DFT results

crystal & system & theory & shortest distance from the molecule's Si to an inhibitor's H [Å] & height of the precursor's Si above the undisturbed layer's top heavy atom [Å] & net Bader charge of the adsorbed molecule [e] \\
\hline
W(110) (clean surface) & (diisopropylamino)silane adsorbed on a full inhibitor layer of butanethiol (bound by BuSH → C4H9S* + ½ H2; 6.1 per nm²), in-plane cell area 1.48 nm² & r²SCAN+rVV10 & 2.95 & 3.2 & 0.01 \\